First-principles data

| Formula | Symmetry | System | Theory | Result |
|---|---|---|---|---|
| Mg2CoPt9 | P4/mmm | - | r²SCAN + spin-orbit coupling | orbital moments (spins along c, Co) 0.045 μB; orbital moments (spins along a, Co) 0.045 μB |
| IrInLaO6 | P-31c | - | r2SCAN | field gradient Vzz (Ir) 0.94 ×10²¹ V/m²; field gradient's asymmetry (Ir) 1; quadrupole coupling size (Ir) 18.5 MHz; highest NQR line (Ir) 10.7 MHz |
| Ba5IrAu2 | C2/c | 197Au Mössbauer spectrum | r2SCAN | quadrupole splitting (Au) -1.15 mm/s; field gradient Vzz (Au) -10.1 ×10²¹ V/m²; field gradient's asymmetry (Au) 0.68 |
| Zn6AuFe | P4/mmm | - | r²SCAN + spin-orbit coupling | orbital moments (spins along c, Fe) 0.050 μB; orbital moments (spins along a, Fe) 0.056 μB |